DFT results

With GGA-PBEsol, we obtain for BaMgPt2O6 [Amm2] a volume of 12.1 Å³ per atom.
With GGA-PBEsol, we obtain for AgCu2SiS4 [I-42m] a volume of 18.2 Å³ per atom.